Crystal & Symmetry & System & Method & Remark & Result \\
\hline
HgC4N2H4Br2 & C2/m & - & r2SCAN+D3(BJ) & - & a-axis length 12.27 Å; unit-cell edge length b 7.715 Å; c-axis lattice parameter 3.923 Å \\
AgCu2GaS4 & I-42m & substitutional Cl impurity at the S site (Cl_S), 1/16 substitution & SOGGA11 & - & D(E) averaged from about 0.4 eV below to about 0.4 eV above EF 0.612 states/eV per atom \\
Ni9Hf4Ti5 & P31m & - & PBEsol & - & formation energy -0.41 eV atom⁻¹ \\
Zr3GeO8 & I-42m & W substituting for Ge, 1 in 4 & r2SCAN+D3(BJ) & - & substitution energy E_sub 1.21 eV \\
Cd4ZnS4Te & R3m & Au substituting for Cd (site 4 of 4), 1 in 16 & PBEsol & doubtful: it includes the strain energy of another functional's geometry & substitution energy E_sub 2.07 eV \\
Sc2NS(11-20) slab & P6_3/mmc & thickness t = 5.0 Å & HSE06 & - & D(E) averaged from about 0.2 eV below to about 0.2 eV above EF 0.514 states/eV per atom \\
In2Ga2P3As(010) slab & Cm & thickness t = 10.1 Å & r2SCAN+D3(BJ) & - & E_surf 0.77 J m-2 \\
Pt7Ni2 & P-31m & (11-20) surface, 9.4 Å film & PBEsol & - & magnetization M 0.34 μB/atom \\